DFT results

crystal	method	remark	0 K thermochemical limit for the reaction [eV]
the gas-phase dissociative electron attachment e⁻ + SbOCl2 → SbCl2⁻ + O	B2GP-PLYP-D3(BJ)//ωB97X-D3(BJ)	not checked against measurements; a ground state's spin is unsure	1.02
the gas-phase dissociative ionization e⁻ + NiOF → NiF + O⁺ + 2 e⁻	r2SCAN-D4//ωB97X-D3(BJ)	not checked against measurements; an electronic state is unsure	18.31
the gas-phase dissociative electron attachment e⁻ + IrO(OH) → Ir(OH) + O⁻	PBE0-D3(BJ)//ωB97X-D3(BJ)	not checked against measurements; includes a large, rough spin-orbit shift	4.30
gas-phase dissociative ionization e⁻ + GaMe2(NHMe) → GaMe(NHMe) + CH3⁺ + 2 e⁻	r2SCAN-D4//ωB97X-D3(BJ)	not checked against measurements	13.17